{"compound": "3C-SiC", "system": "substitutional Mn on the Si site (Mn(Si)), defect conc. 1E20/cm³, zero charge, 3 unpaired e⁻", "method": "r²SCAN + T-matrix and Boltzmann transport", "remark": "this method missed its lab check; leaves out scattering by the defect's spin or reorientation; rough, as its electronic state depends on the k-points; rough, as an atom is too loosely held to be harmonic; sensitive to a small gap between the defect's levels", "lattice thermal conductivity (T = 300 K, boundary mean free path Λ_b = 20 nm) [W/(m·K)]": 27.4, "lattice thermal conductivity (T = 300 K, boundary mean free path Λ_b = 100 nm) [W/(m·K)]": 53.0, "lattice thermal conductivity (T = 300 K, boundary mean free path Λ_b = 1000 nm) [W/(m·K)]": 70.4}
{"compound": "diamond cubic Si", "space_group": "Fd-3m", "system": "Mo on Si's site, charge -1, 1 unpaired electron, no free-carrier scattering, 1e20 defects/cm³", "method": "r²SCAN + T-matrix and Boltzmann transport", "remark": "this method missed its lab check on dopants that give free carriers; leaves out scattering by the defect's spin or reorientation; sensitive to a small gap between the defect's levels", "lattice thermal conductivity (T = 300 K, boundary mean free path Λ_b = 20 nm) [W/(m·K)]": 12.9, "lattice thermal conductivity (T = 300 K, boundary mean free path Λ_b = 100 nm) [W/(m·K)]": 24.0, "lattice thermal conductivity (T = 300 K, boundary mean free path Λ_b = 1000 nm) [W/(m·K)]": 37.1}
{"compound": "beta-Ga2O3", "space_group": "C2/m", "system": "W on Ga's site, octahedral Ga site, charge +2, 1 unpaired electron, no free-carrier scattering, averaged over directions", "method": "HSE06 (partly with r²SCAN force constants) + T-matrix and Boltzmann transport", "remark": "the same calculation in r2SCAN missed its lab check on dopants that give free carriers; the defect's scattering is probably a little low; leaves out scattering by the defect's spin or reorientation", "300 K lattice thermal conductivity at a defect density of 1E17 cm-3 [W/(m·K)]": 16.2, "κ_ph (T = 300 K, n_def = 1 × 10¹⁸ cm⁻³) [W/(m·K)]": 16.2, "lattice heat conductivity for 1 × 10¹⁹ defects per cubic centimeter at 300 K [W/(m·K)]": 15.7, "κ_ph (T = 300 K, N_def = 1 × 10²⁰ cm⁻³) [W/(m·K)]": 12.9, "k_L (300 K, defect conc. 1e21 cm⁻³) [W/(m·K)]": 7.18}